formula, space group, system, theory, result
CoAuAl2, Fm-3m, on the lattice of CoCuAl2, GGA-PBEsol, calculated band gap 0.00 eV
tetragonal GaSe2Tl, "I4/mcm, #140", -, r²SCAN, E_form -0.68 eV/atom
NiAs-type ScTe, -, -, GGA-PBEsol, bulk modulus B 70 GPa
cubic Al4NiRh3, "Im-3m, #229", -, LDA (VWN), electronic DOS in a window of about ±0.4 eV centered on the Fermi energy 0.440 states/eV per atom